{"compound": "reaction of adsorbed Al(CH3)2Cl with adsorbed Ti(CH3)Cl3 to give adsorbed Al(CH3)2Cl2 and adsorbed Ti(CH3)Cl2 on Al-terminated γ-TiAl(110)", "method": "r²SCAN+rVV10//rev-vdW-DF2", "remark": "the same calculation in rev-vdW-DF2 missed its lab check; the saddle is only one stage's, and another may be higher; DFT didn't follow the whole path; the slab's lower magnetic state isn't used", "activation barrier from the separately adsorbed reactants [eV]": 1.06}
{"compound": "the reaction IrH(PF3)4* + H* → Ir(PF3)4* + H2* on Si-terminated IrSi(011) (axes b < a < c)", "method": "RPBE//rev-vdW-DF2", "activation barrier from the separately adsorbed reactants [eV]": 0.95}
{"compound": "elementary step MoF5* + SiI3* → MoF4* + SiFI3* on Si-terminated tetragonal MoSi2(112)", "method": "rev-vdW-DF2", "remark": "this method missed its lab check; only an estimate, as no saddle converged", "activation barrier from the separately adsorbed reactants [eV]": 2.64}
{"compound": "the reaction RuCl2(CO)3* + O* → RuCl2(CO)2* + CO2* on Ru(0001)", "method": "RPBE//rev-vdW-DF2", "remark": "the saddle is only one stage's, and another may be higher; DFT didn't follow the whole path; further bonds break past the saddle", "activation barrier from the separately adsorbed reactants [eV]": 1.81}
{"compound": "CoCl2* + Al* -> AlCl* + CoCl* on Co (0001)", "method": "r²SCAN+rVV10//rev-vdW-DF2", "remark": "the same calculation in rev-vdW-DF2 missed its lab check; the saddle has no imaginary mode on a rigid slab; the saddle is only one stage's, and another may be higher; DFT didn't follow the whole path", "activation barrier from the separately adsorbed reactants [eV]": 0.00}
{"compound": "surface reaction Al(CH3)2Cl2(ads) + RhCl2(ads) → Al(CH3)Cl2(ads) + Rh(CH3)Cl2(ads) on Al/Rh-terminated RhAl(110)", "method": "r²SCAN+rVV10//rev-vdW-DF2", "remark": "the same calculation in rev-vdW-DF2 missed its lab check; a lower path, on which other bonds change too, may exist", "activation barrier from the separately adsorbed reactants [eV]": 1.16}
{"compound": "reaction MoO2(acac)2* + O* → MoO2(acac)* + CH3C(O)2CHC(CH3)O* on Mo(111)", "system": "acac: acetylacetonate", "method": "r²SCAN+rVV10//rev-vdW-DF2", "remark": "the same calculation in rev-vdW-DF2 missed its lab check; the saddle is only one stage's, and another may be higher; the barrier may be too low, as DFT didn't follow the whole path; DFT didn't follow the whole path", "activation barrier from the separately adsorbed reactants [eV]": 1.27}
{"compound": "reaction NH* + O* → OH* + N* on Ni/Si-terminated NiSi(010) (axes b < a < c)", "method": "optB88-vdW//rev-vdW-DF2", "remark": "the same calculation in rev-vdW-DF2 missed its lab check", "activation barrier from the separately adsorbed reactants [eV]": 1.63}
{"compound": "reaction TiCpCl3* + SiH3* → TiCpCl2* + SiH3Cl* on Si-terminated C54-TiSi2(111)", "method": "rev-vdW-DF2", "remark": "this method missed its lab check; only an estimate, as no saddle converged", "activation barrier from the separately adsorbed reactants [eV]": 0.46}
{"compound": "step in which adsorbed Al(CH3)2ClF and adsorbed RuF4 react to give adsorbed Ru(CH3)F4 and adsorbed Al(CH3)ClF on Al-terminated RuAl(100)", "method": "RPBE//rev-vdW-DF2", "remark": "the barrier may be too low, as DFT didn't follow the whole path", "activation barrier from the separately adsorbed reactants [eV]": 1.39}
{"compound": "the reaction W(OH)F4* + H* → WF4* + H2O* on W(110)", "method": "RPBE//rev-vdW-DF2", "remark": "the saddle is only one stage's, and another may be higher; DFT didn't follow the whole path", "activation barrier from the separately adsorbed reactants [eV]": 1.80}
{"compound": "surface reaction NbBr2_ads + H_ads → NbBr_ads + HBr_ads on Si-terminated NbSi2(10-12)", "method": "r²SCAN+rVV10//rev-vdW-DF2", "remark": "the same calculation in rev-vdW-DF2 missed its lab check; the surface itself rearranges", "activation barrier from the separately adsorbed reactants [eV]": 1.92}